Calculated properties

When a Rb atom occupying a Ra lattice site (5-fold site) in Bi₂CaRa₂ (Cc) (1 out of 12) is calculated with DFT-PBEsol, the energy of substitution is 1.53 eV.